* BaSrCuO3 (Imm2): hybrid DFT (HSE06) sizes of the largest moments within atomic spheres (Cu) 0.62 μB
* Y4GaTeS2 (P2/m): DFT (r2SCAN) plasma frequency 3.36 eV, rms Fermi velocity 5.12 ×10⁵ m/s, resistivity times mean free path 24.0 ×10⁻¹⁶ Ω m², lowest plasma frequency 2.74 eV, highest plasma frequency 3.68 eV, resistivity times mean free path along best axis 19.1 ×10⁻¹⁶ Ω m²
* TiCo5 (Cmmm): DFT (r2SCAN) nearest neighbours (Co–Co) 2.41 Å, nearest neighbours (Ti–Co) 2.50 Å
* BaPdIn2 (Cmcm): DFT (r2SCAN) plasma frequency 3.80 eV, rms Fermi velocity 5.92 ×10⁵ m/s, resistivity times mean free path 21.2 ×10⁻¹⁶ Ω m², lowest plasma frequency 3.68 eV, highest plasma frequency 3.89 eV, resistivity times mean free path along best axis 20.6 ×10⁻¹⁶ Ω m²